According to PBE+U, BiCr2InO6 in R3 has a theoretical E_CBM − E_VBM over the mesh k-points only (may exceed the true Eg, taken as 0 if below 0.1 eV) of 1.78 eV.
According to DFT (r2SCAN), LiMn4NaO8 in Pmmn has a theoretical E_CBM − E_VBM over the mesh k-points only (may exceed the true Eg, taken as 0 if below 0.1 eV) of 0.33 eV.
At the PBE+U level, Ca4Ni6WO16 in Fmm2 shows a theoretical E_CBM − E_VBM over the mesh k-points only (may exceed the true Eg, taken as 0 if below 0.1 eV) of 1.82 eV.
At the DFT-PBE level, PrMn4Fe2Ge6 in Cmm2 (remark: 4f levels left out) shows a theoretical E_CBM − E_VBM over the mesh k-points only (may exceed the true Eg, taken as 0 if below 0.1 eV) of 0.00 eV.
At the DFT (r2SCAN) level, orthorhombic holmium nickelate (remark: 4f levels left out) shows a theoretical E_CBM − E_VBM over the mesh k-points only (may exceed the true Eg, taken as 0 if below 0.1 eV) of 0.00 eV.
At the PBE+U level, CoLiO4Pb in Imma shows a theoretical E_CBM − E_VBM over the mesh k-points only (may exceed the true Eg, taken as 0 if below 0.1 eV) of 1.35 eV.
At the DFT (r2SCAN) level, CsF7NiSn in Cmcm shows a theoretical E_CBM − E_VBM over the mesh k-points only (may exceed the true Eg, taken as 0 if below 0.1 eV) of 2.62 eV.
According to DFT-PBE, Ni16Os7Sc6 in Fm-3m has a theoretical E_CBM − E_VBM over the mesh k-points only (may exceed the true Eg, taken as 0 if below 0.1 eV) of 0.00 eV.
At the DFT (r2SCAN) level, BaO8V4 in C2/m shows a theoretical E_CBM − E_VBM over the mesh k-points only (may exceed the true Eg, taken as 0 if below 0.1 eV) of 0.00 eV.
At the PBE+U level, Fe2O10P3 in P2_1/m shows a theoretical E_CBM − E_VBM over the mesh k-points only (may exceed the true Eg, taken as 0 if below 0.1 eV) of 0.42 eV.
According to DFT (r2SCAN), CoCsNb2O7 in Pmc2_1 has a theoretical E_CBM − E_VBM over the mesh k-points only (may exceed the true Eg, taken as 0 if below 0.1 eV) of 0.78 eV.
At the DFT (r2SCAN) level, BaFeMnO4 in Cmc2_1 shows a theoretical E_CBM − E_VBM over the mesh k-points only (may exceed the true Eg, taken as 0 if below 0.1 eV) of 0.62 eV.
At the DFT (r2SCAN) level, Cr3Na2O8Ta in R-3m shows a theoretical E_CBM − E_VBM over the mesh k-points only (may exceed the true Eg, taken as 0 if below 0.1 eV) of 1.92 eV.
At the DFT (r2SCAN) level, O4Sn2V in P4_2/mbc shows a theoretical E_CBM − E_VBM over the mesh k-points only (may exceed the true Eg, taken as 0 if below 0.1 eV) of 0.56 eV.
According to PBE+U, CrO4Pb2 in I4_1/acd has a theoretical E_CBM − E_VBM over the mesh k-points only (may exceed the true Eg, taken as 0 if below 0.1 eV) of 0.00 eV.
At the PBE+U level, BaVGe2O7 in Cmcm shows a theoretical E_CBM − E_VBM over the mesh k-points only (may exceed the true Eg, taken as 0 if below 0.1 eV) of 2.27 eV.
At the PBE+U level, BaKO3V in Cmce shows a theoretical E_CBM − E_VBM over the mesh k-points only (may exceed the true Eg, taken as 0 if below 0.1 eV) of 1.59 eV.
According to DFT-PBE, CMn2Ta3 in P4_132 has a theoretical E_CBM − E_VBM over the mesh k-points only (may exceed the true Eg, taken as 0 if below 0.1 eV) of 0.00 eV.
At the PBE+U level, CdCoO2 in Pbam shows a theoretical E_CBM − E_VBM over the mesh k-points only (may exceed the true Eg, taken as 0 if below 0.1 eV) of 0.41 eV.
According to PBE+U, FeO6SbTi in P4_2nm has a theoretical E_CBM − E_VBM over the mesh k-points only (may exceed the true Eg, taken as 0 if below 0.1 eV) of 1.59 eV.
At the PBE+U level, AgCrF6Pt in P31c shows a theoretical E_CBM − E_VBM over the mesh k-points only (may exceed the true Eg, taken as 0 if below 0.1 eV) of 1.08 eV.
At the DFT (r2SCAN) level, Na2CoGaF7 in Imma shows a theoretical E_CBM − E_VBM over the mesh k-points only (may exceed the true Eg, taken as 0 if below 0.1 eV) of 1.68 eV.
According to DFT-PBE, Co2Ge8Ni15Sm5 in Amm2 (remark: 4f levels left out) has a theoretical E_CBM − E_VBM over the mesh k-points only (may exceed the true Eg, taken as 0 if below 0.1 eV) of 0.00 eV.
At the PBE+U level, nickel selenite in Pnma shows a theoretical E_CBM − E_VBM over the mesh k-points only (may exceed the true Eg, taken as 0 if below 0.1 eV) of 3.50 eV.
At the DFT-PBE level, DyNi2GeSi in P4/nmm (remark: 4f levels left out) shows a theoretical E_CBM − E_VBM over the mesh k-points only (may exceed the true Eg, taken as 0 if below 0.1 eV) of 0.00 eV.
According to DFT (r2SCAN), F7LiMn2Na in Imm2 has a theoretical E_CBM − E_VBM over the mesh k-points only (may exceed the true Eg, taken as 0 if below 0.1 eV) of 0.19 eV.
According to DFT (r2SCAN), MnSi2O5 in C2/c has a theoretical E_CBM − E_VBM over the mesh k-points only (may exceed the true Eg, taken as 0 if below 0.1 eV) of 3.57 eV.
At the PBE+U level, As2FeMnO7 in C2 shows a theoretical E_CBM − E_VBM over the mesh k-points only (may exceed the true Eg, taken as 0 if below 0.1 eV) of 1.55 eV.
At the DFT (r2SCAN) level, Sr2MnCu2O5 in Cmmm shows a theoretical E_CBM − E_VBM over the mesh k-points only (may exceed the true Eg, taken as 0 if below 0.1 eV) of 0.66 eV.
According to PBE+U, BaNi2Al2O7 in P-1 has a theoretical E_CBM − E_VBM over the mesh k-points only (may exceed the true Eg, taken as 0 if below 0.1 eV) of 1.23 eV.
At the PBE+U level, Ag5CoF8 in R-3m shows a theoretical E_CBM − E_VBM over the mesh k-points only (may exceed the true Eg, taken as 0 if below 0.1 eV) of 0.00 eV.
According to DFT-PBE, CoLu2Sn4 in Cmcm has a theoretical E_CBM − E_VBM over the mesh k-points only (may exceed the true Eg, taken as 0 if below 0.1 eV) of 0.00 eV.